{"compound": "clean tungsten (110) surface", "system": "inhibitor layer of 1-hexene (bound by BuCHCH2 → C6H11* + ½ H2), inhibitor coverage 0.7 nm⁻² (molecules), 1.48 nm² cell", "method": "r2SCAN+rVV10", "work function [eV]": 4.12}
{"compound": "coherent epitaxial Rh film on Zn(0001)", "system": "θ = 2 ML", "method": "r2SCAN+rVV10", "work function [eV]": 5.48, "shortest distance from the first layer to substrate Zn [Å]": 2.64, "Bader charge per atom of the first layer [e]": -0.12, "magnitude of the top layer's Hirshfeld spin moment per atom [μB]": 0.34, "top layer's d-band centre relative to the Fermi level [eV]": -2.05}
{"compound": "metallic silver (Ag)", "space_group": "Fm-3m", "system": "substrate-free layer, 1.23 nm thick, parallel to the (100) plane, 6 monolayers", "method": "r2SCAN", "remark": "this method missed its lab check on elements' work functions", "work function [eV]": 4.21}
{"compound": "clean (0001) surface of ruthenium", "system": "0.76 nm² supercell", "method": "rev-vdW-DF2//r2SCAN+rVV10", "work function [eV]": 5.23}
{"compound": "an adlayer of Al(CH3) on Al-terminated RuAl(100)", "system": "1.07 nm² cell", "method": "rev-vdW-DF2", "remark": "lies above a mixture of thinner and denser layers in rev-vdW-DF2", "work function (1.9 per nm²) [eV]": 3.79, "work function (2.8 per nm²) [eV]": 3.71, "work function (3.7 per nm²) [eV]": 3.67, "mean Bader charge per adsorbate (3.7 per nm²) [e]": -0.20, "work function (5.6 per nm²) [eV]": 4.11, "mean Bader charge per adsorbate (5.6 per nm²) [e]": -0.09}
{"compound": "adsorbed layer of iodine atoms on ScSi(010) (Sc/Si-terminated, unit cell with c < a < b)", "system": "supercell area of 1.16 nm²", "method": "rev-vdW-DF2", "remark": "the program warned about an electronic state", "work function (6.0 per nm²) [eV]": 5.29, "mean Bader charge per adsorbate (6.0 per nm²) [e]": -0.56, "work function (6.9 per nm²) [eV]": 5.34, "mean Bader charge per adsorbate (6.9 per nm²) [e]": -0.54}
{"compound": "moly disilicide (MoSi2)", "space_group": "I4/mmm", "system": "substrate-free layer, 1.17 nm thick, parallel to the (001) plane, 9 atomic layers, Si termination top and bottom, bulk-truncated d12(Si–Mo) = 1.29 Å", "method": "RPBE on rescaled r2SCAN geometries", "remark": "this method missed its lab check on elements' work functions", "work function [eV]": 4.38}
{"compound": "coherent epitaxial Pt film on Ta(100)", "system": "θ = 2 ML", "method": "r2SCAN+rVV10", "work function [eV]": 5.01, "shortest distance from the first layer to substrate Ta [Å]": 2.63, "Bader charge per atom of the first layer [e]": -0.91, "magnitude of the top layer's Hirshfeld spin moment per atom [μB]": 0.00, "top layer's d-band centre relative to the Fermi level [eV]": -1.87}
{"compound": "F adlayer on the Al-terminated Al3Ti(110) surface", "system": "supercell area of 1.4 nm²", "method": "rev-vdW-DF2", "work function (0.7 per nm²) [eV]": 4.34, "mean Bader charge per adsorbate (0.7 per nm²) [e]": -0.99}
{"compound": "initially bare cubic TaN(100), after adsorbing 2.6 O per nm²", "system": "0.77 nm² cell", "method": "RPBE//r2SCAN+rVV10", "remark": "a rebuilt layer, which a real surface needn't reach; r2SCAN+rVV10's magnetism here may be an artefact; the starting surface has a lower form", "work function [eV]": 4.59, "change in work function from the unmodified surface [eV]": 1.65}
{"compound": "clean molybdenum (110) surface", "system": "full inhibitor layer of thiophene (bound by thiophene → C4H4S*), inhibitor coverage 2.6 nm⁻² (molecules), 1.54 nm² cell", "method": "r2SCAN+rVV10", "remark": "a denser layer of further products may form", "work function [eV]": 3.76}
{"compound": "tungsten silicide (WSi2)", "space_group": "I4/mmm", "system": "substrate-free layer, 0.59 nm thick, parallel to the (101) plane, 6 atomic layers, Si termination top and bottom, bulk-truncated d12(Si–W) = 0.99 Å", "method": "PBEsol on rescaled r2SCAN geometries", "remark": "this method missed its lab check on elements' work functions", "work function [eV]": 5.02}